First-principles data

With DFT (r2SCAN), we obtain for SrHg₂Si₂ in I4/mmm a density of 7.772 g/cm³, a mean distance to the nearest neighbour of 2.849 Å, a lattice constant a of 4.541 Å, a lattice constant c of 11.29 Å and a mean distance from the Si site to its 8 nearest neighbours of 2.949 Å.